Within r²SCAN+D3(BJ)-ATM, the (010) surface of SrMgAgAl2 in Imm2 (9.0 Å film) is found to have an E_vac − E_F of 3.3 eV. A Te atom occupying a Cl lattice site (TeCl) in a sheet of RuTlOCl4 (1 in 16) was studied in HISS (remark: doubtful), where its E_vac − E_F equals 7.2 eV.